First-principles data

Within GGA-PBEsol, Al8CuRh2 (C2/m) is found to have a near-Fermi-level density of states (DOS, window half-width ≈ 0.4 eV) of 0.297 states/eV per atom, a shear modulus (VRH average) of 53.29 GPa, a Young's modulus E in the Hill approximation of 140.3 GPa, a Hill-averaged Poisson ratio of 0.317, a polycrystalline longitudinal sound velocity of 6.358 km/s and an aggregate shear-wave velocity VS of 3.295 km/s.

In2Zn (Fm-3m) was studied in r²SCAN (remark: doubtful), where its near-Fermi-level density of states (DOS, window half-width ≈ 0.4 eV) equals 0.295 states/eV per atom.

Lu incorporated on the Sc sublattice (12-fold site) in MoSc6As2 (P-62m) (1-in-18 replacement) was studied in GGA-PBEsol, where its near-Fermi-level density of states (DOS, window half-width ≈ 0.4 eV) equals 0.797 states/eV per atom.

Within mBEEF, the neutral Al vacancy in Al3NiSr3Ge2 (P31m) (periodic cell with 27 atoms) is found to have a near-Fermi-level density of states (DOS, window half-width ≈ 0.4 eV) of 0.435 states/eV per atom.

CuO (P42/mmc) was studied in TM, where its near-Fermi-level density of states (DOS, window half-width ≈ 0.4 eV) equals 0.567 states/eV per atom.

Within HSE, Ni substituting for Pd in Sc4Pd2AuIn (R-3m) (1 in 8) is found to have a near-Fermi-level density of states (DOS, window half-width ≈ 0.4 eV) of 0.507 states/eV per atom.

WMo3 (P2/m) was studied in TASK, where its near-Fermi-level density of states (DOS, window half-width ≈ 0.4 eV) equals 0.544 states/eV per atom.

Zr6HfC2N5 (Imm2) was studied in BEEF-vdW, where its near-Fermi-level density of states (DOS, window half-width ≈ 0.4 eV) equals 0.285 states/eV per atom.

Fe6BGe2 (P-62m) was studied in HSE, where its near-Fermi-level density of states (DOS, window half-width ≈ 0.4 eV) equals 0.303 states/eV per atom, its spin polarisation near the Fermi level equals -35.11 % and its largest atomic spin magnetic moment equals 2.736 μB.

Within BLYP, As incorporated on the N sublattice (site 3 of 3) in VTi4C2N3 (R3m) (1-in-12 replacement) is found to have a near-Fermi-level density of states (DOS, window half-width ≈ 0.4 eV) of 0.398 states/eV per atom.

Zr incorporated on the Ta sublattice in Mo2TaTi (P4/mmm) (1-in-8 replacement) was studied in mBEEF, where its near-Fermi-level density of states (DOS, window half-width ≈ 0.4 eV) equals 1.226 states/eV per atom.

Within GGA-PBEsol, Se incorporated on the P sublattice in U2PN2 (P-3m1) (1-in-6 replacement) is found to have a near-Fermi-level density of states (DOS, window half-width ≈ 0.4 eV) of 1.754 states/eV per atom, a spin polarisation near the Fermi level of 32.75 %, a cell spin magnetic moment of 9.71 μB and a largest atomic spin magnetic moment of 0.659 μB.

Within r2SCAN-L, In incorporated on the Pd sublattice in PdRhSrP2 (I-4m2) (1-in-5 replacement) is found to have a near-Fermi-level density of states (DOS, window half-width ≈ 0.4 eV) of 0.538 states/eV per atom.

Within r²SCAN, Ag incorporated on the Zn sublattice in Zn4PdPt2 (I4/mmm) (1-in-16 replacement) is found to have a near-Fermi-level density of states (DOS, window half-width ≈ 0.4 eV) of 0.267 states/eV per atom.

A neutral Y vacancy (next to 1 Bi, 2 P and 3 Te) in Y6BiP2Te3 (P-1) (36-atom cell) was studied in r²SCAN (remark: doubtful: the average over energy may be far from the value at the Fermi level itself, and can even change the other way), where its near-Fermi-level density of states (DOS, window half-width ≈ 0.4 eV) equals 0.313 states/eV per atom.

Zr incorporated on the Sr sublattice in Al2CuSr (R-3m) (1-in-8 replacement) was studied in GGA-PBEsol, where its near-Fermi-level density of states (DOS, window half-width ≈ 0.4 eV) equals 0.556 states/eV per atom.